DFT results

Cd3Sn3Se5Te (space group P3m1, trigonal); r²SCAN; effective mass of electrons 0.81 m_0
carborundum (space group C2/m, monoclinic); HSE; cell length a 10.11 angstrom; b 3.085 angstrom; lattice parameter c 5.574 angstrom; mass density 3.105 g/cm3; average nearest-neighbor distance 1.750 angstrom; cell angle beta (conventional cell) 99.17 degrees [measured: SiC (alpha, wurtzite, P63mc): density 3.21 g/cm³ (300 K)]
AuInS2 (space group P-4m2); SOGGA; cell volume per atom 23.3 Å³/atom
potassium hexafluorotantalate(V) (space group Fm-3m, cubic); N12-SX; calculated E_gap 8.91 eV
Nb2Cu3 (space group Immm, orthorhombic), on the lattice of Nb2Pd3; GGA-PBEsol; N(E) within ~0.2 eV of EF 0.796 states/eV per atom
AuCuInGaSe4 (space group I-4, tetragonal); GGA-PBEsol; calculated E_gap 0.00 eV
LaZnGa (space group Imm2, orthorhombic); PET-MAD-S 1.6 (machine-learned potential); G_VRH 24.49 GPa; Young's modulus (Voigt–Reuss–Hill average) 59.11 GPa; highest zone-center phonon frequency of the computed cell 171.1 cm⁻¹; νH 0.207; longitudinal sound speed in the polycrystalline material 3.148 km s⁻¹; aggregate shear-wave velocity VS 1.913 km s⁻¹
NiRu2 (space group P-3m1, trigonal); DFT-LDA; N(E) within ~0.2 eV of EF 1.407 states/eV per atom; average Fermi velocity 3.624 10⁵ m/s